At the PBEsol level, a sheet of SnCuO2 (+0.8% uniaxial strain along a shortest lattice vector) shows an E$_{strain}$ of 0.310 meV/atom and a 2D uniaxial stress σ (positive in tension) of 0.476 N/m.
At the r2SCAN0 level, CaMgCl4 (space group C2/m) (-1% uniaxial strain along [010]) (remark: doubtful: it includes the strain energy of another functional's geometry) shows an E$_{strain}$ of 0.799 meV/atom.
According to PET-MAD-S 1.6 (machine-learned potential), hexagonal MnCo (space group P$\bar{6}$m2) (+3% uniaxial strain along [0001], other dimensions held) has an E$_{strain}$ of 12.79 meV/atom and a uniaxial stress (+ tensile, − compressive) of 13.55 GPa.
According to MACE-MPA-0 (machine-learned potential), hexagonal WMo$_3$N$_4$ (space group P$\bar{6}$m2) (-4.5% uniaxial strain along [0001], other dimensions held) has an E$_{strain}$ of 59.70 meV/atom and a uniaxial stress (+ tensile, − compressive) of -45.13 GPa.